Calculated properties

Q: What does HISS+SOC give for Ba2Pt3CuSn4 (P-4m2) (+1.5% uniaxial strain along [001])?
A: The DOS within ~0.2 eV of EF is 0.405 states/eV per atom.

Task: estimate the LDA+SOC result for Sc2TiGe (Cmcm).
Answer: DOS within ~0.2 eV of EF 1.410 states/eV per atom, highest spin magnetic moment among all atomic sites 1.110 μB and highest atom-resolved orbital moment mL in absolute value 0.016 μB

Q: What does PBEsol give for CuInSn6 (R-3) (-2.4% uniaxial strain along [1-100]) (remark: doubtful)?
A: The DOS within ~0.2 eV of EF is 0.483 states/eV per atom and the elastic strain energy is 1.359 meV atom⁻¹.

Q: What does r²SCAN+SOC give for Ba2ZnGa (Imm2) (remark: doubtful)?
A: The DOS within ~0.2 eV of EF is 0.688 states/eV per atom.

Task: estimate the vdW-DF result for TiCdMg2 (P4/mmm).
Answer: DOS within ~0.2 eV of EF 1.109 states/eV per atom and average band velocity magnitude at EF 2.798 10⁵ m/s

Task: estimate the vdW-DF2 result for TiNbCo6 (Fm-3m).
Answer: DOS within ~0.2 eV of EF 1.186 states/eV per atom, G_Hill 104.3 GPa, Hill-averaged Young's modulus 264.9 GPa, elastic tensor component C11 289.2 GPa, elastic tensor component C12 143.8 GPa and elastic tensor component C44 132.8 GPa

Task: estimate the r²SCAN result for CaRhFeAsP (Imm2) (+2.25% shear strain between [010] and [001]).
Answer: DOS within ~0.2 eV of EF 0.409 states/eV per atom, elastic strain energy 0.898 meV atom⁻¹ and stress in shear 0.746 GPa

Task: estimate the MS-B86bl result for Pb2Si2CGe3 (Cmm2).
Answer: DOS within ~0.2 eV of EF 0.346 states/eV per atom